We ran LDA on SrPt$_3$Ga$_4$ (P4/mmm, tetragonal) and found that its formation energy is -0.73 eV/atom.